Simulation summary

When Fe5Co4Al (P4/mmm, #123) is calculated with phonons alone in PBEsol, with the spins held in order, at 300 K, the phonon-limited mean free path of electrons at 300 K is 32.7 nm and the phonon-limited resistivity at 300 K is 5.17 μΩ cm.
When Na3CaFe2(PO4)3 (C2/m, #12) is calculated with r²SCAN+U, the net moment is 0.0 μB/atom.
We ran DFT (r2SCAN) on Zr2AlN MAX phase and found that its shear modulus is 104 GPa and its Young's modulus is 254 GPa.
When scandium aluminate (C2/m, #12) (temperature: 300, grain: 20) is calculated with Boltzmann equation in r²SCAN, the mean lattice thermal conductivity at 300 K by the Boltzmann equation in r2SCAN is 26.15 W/(m K), the lattice thermal conductivity in its worst direction at 300 K by the Boltzmann equation in r2SCAN is 17.25 W/(m K), the ratio of the best direction's lattice thermal conductivity to the worst's at 300 K by the Boltzmann equation in r2SCAN is 2.16, the mean width of the phonons, as a share of their frequency, at 300 K by the Boltzmann equation in r2SCAN is 0.90 %, the share of the lattice thermal conductivity that is tunnelling between modes at 300 K by the Boltzmann equation in r2SCAN is 1.00 % and the mean lattice thermal conductivity in r2SCAN at 300 K in grains of 20 nm is 8.6 W/(m K).
We ran DFT (r2SCAN) on the (100) surface of Co4Pt (I4/m) and found that its work function is 4.4 eV.
When RhAl3 (P63/mmc, #194) is calculated with DFT (r2SCAN), the density is 5.03 g/cm³, the energy above competing phases is 5 meV/atom, the cohesive energy is 4.75 eV/atom and the states at Fermi level is 0.17 per eV per atom.
We ran r²SCAN+rVV10 on CaPbSe2 (P4/mmm) and found that its density is 6.09 g/cm³, its energy above competing phases is 16 meV/atom and its cohesive energy is 4.17 eV/atom.
We ran DFT (r2SCAN) on CoTaN2 (R-3m, #166) (remark: the magnetic order is undecided) and found that its largest atomic moment is 1.97 μB and its magnetisation is 0.00 T.
We ran hybrid DFT (HSE06) on Li4TaNb3O12 (R3, #146) and found that its lattice thermal conductivity along a at 300 K by the Boltzmann equation in HSE06 is 3.16 W/(m K), its lattice thermal conductivity along b at 300 K by the Boltzmann equation in HSE06 is 3.16 W/(m K), its lattice thermal conductivity along c at 300 K by the Boltzmann equation in HSE06 is 3.50 W/(m K), its free path beyond which half of the heat is carried at 300 K by the Boltzmann equation in HSE06 is 16.9 nm, its mean lattice thermal conductivity with one isotope of each element at 300 K by the Boltzmann equation in HSE06 is 3.28 W/(m K) and its share of the heat-carrying phonons' scattering that is by four-phonon collisions at 300 K by the Boltzmann equation in HSE06 is 6.4 %.
When NaCuAl2Te4 (C2) is calculated with r²SCAN+rVV10, the energy of formation is -0.6 eV/atom.
We ran AMSET without the carriers' screening of phonons (r²SCAN's bands fitted to HSE06's, with spin-orbit coupling) on La3Au3BiSb3 (C2, #5) and found that its mobility of holes at 900 K by AMSET is 19 cm²/(V s), its peak power factor with holes at 900 K by AMSET is 31.9 μW/(cm K²), its Seebeck coefficient with 10¹⁹ holes per cm³ at 900 K by AMSET is 271 μV/K, its peak figure of merit with holes at 900 K for an assumed lattice is 1.72, its mobility of holes at 900 K by AMSET along the second-best axis is 18 cm²/(V s) and its rate at which polar phonons scatter holes in the pure crystal at 900 K is 61.4 per ps.
We ran r²SCAN+rVV10 on a GaAlGeSiAs2(21-30) slab (P63mc, #186) and found that its surface energy is 1.1 J/m2.
We ran Boltzmann equation in PET-OMat, on a structure that the potential relaxed and DFT didn't on LiVO2 (R-3m, #166) (temperature: 300) and found that its mean lattice thermal conductivity at 300 K by the Boltzmann equation in a learned potential is 5.61 W/(m K), its lattice thermal conductivity in its best direction at 300 K by the Boltzmann equation in a learned potential is 6.81 W/(m K), its lattice thermal conductivity in its worst direction at 300 K by the Boltzmann equation in a learned potential is 3.19 W/(m K), its ratio of the best direction's lattice thermal conductivity to the worst's at 300 K by the Boltzmann equation in a learned potential is 2.14, its mean lattice thermal conductivity with one isotope of each element at 300 K by the Boltzmann equation in a learned potential is 5.63 W/(m K) and its mean width of the phonons, as a share of their frequency, at 300 K by the Boltzmann equation in a learned potential is 6.21 %.
We ran DFT (r2SCAN) on Sc3Rh4Sb3 (Imm2) and found that its shear modulus is 63 GPa and its Young's modulus is 163 GPa.
When SnGeTe2 (P63mc) is calculated with AMSET without the carriers' screening of phonons (r²SCAN's bands fitted to HSE06's, with spin-orbit coupling), the mobility of electrons at 600 K by AMSET is 80 cm²/(V s), the peak power factor with electrons at 600 K by AMSET is 44.7 μW/(cm K²), the Seebeck coefficient with 10¹⁹ electrons per cm³ at 600 K by AMSET is -374 μV/K, the peak figure of merit with electrons at 600 K for an assumed lattice is 1.45, the mobility of electrons at 600 K by AMSET along the second-best axis is 102 cm²/(V s) and the rate at which polar phonons scatter electrons in the pure crystal at 600 K is 45.0 per ps.
When Hg2Ni3TeO8 (P2/c, #13) is calculated with r²SCAN+U, the shear modulus is 26 GPa and the Young's modulus is 71 GPa.
When Ag4Au2Bi (Cmcm, #63) is calculated with DFT (r2SCAN), the volume is 20 Å³/atom.
When Cd4BeSe5 (I-4) is calculated with r²SCAN+rVV10, the volume is 26 Å³/atom.
We ran r²SCAN+U on the (110) surface of CuAuO2 (P21/c) and found that its surface energy is 0.8 J/m2.
We ran DFT (PBEsol) on Ti3CN2 (Immm, #71) and found that its phonon-limited resistivity at 300 K along the best direction is 12.20 μΩ cm, its ratio of the highest to the lowest resistivity by direction is 1.25, its phonon-limited resistivity at 77 K by Ziman's formula is 0.63 μΩ cm, its rise of the phonon-limited resistivity with temperature at 300 K is 0.489 % per K, its Drude lifetime of the electrons at 300 K is 8.8 fs and its plasma energy in PBEsol is 6.42 eV.
We ran DFT (r2SCAN) on Ta2CuC (P63/mmc, #194) and found that its net moment is 0.0 μB/atom.
When WFe7Al18Si4 (R3, #146) is calculated with DFT (r2SCAN), the energy of formation is -0.1 eV/atom.
When BiSbC3H6Te2Cl2 (Pm, #6) is calculated with HSE06 with spin-orbit coupling, the excess of the least direct gap over the band gap with spin-orbit coupling in HSE06 is 0.00 eV.
We ran DFT (PBEsol) on KTlSc4Te8 (C2/m) and found that its volume is 33 Å³/atom.